Within r2SCAN ΔSCF on r2SCAN+rVV10 geometries, a surface Al atom (bonded to 3 N, and to C of the adsorbate; 0.1 Å above the adsorbate-free surface's top heavy atom) beside intact adsorbed AlMe3 on clean AlN(10-10) slab (coverage 1.08 per nm²) (remark: its lab check passed, but had no case like this; at best metastable, as a reacted form is lower) is found to have an Al 2p3/2 binding energy shift relative to the substrate peak of 0.56 eV, an initial-state Al 2p3/2 chemical shift referenced to the substrate signal of 0.43 eV and a final-state relaxation term in BE(Al 2p3/2) − BE(substrate Al 2p3/2) of 0.13 eV.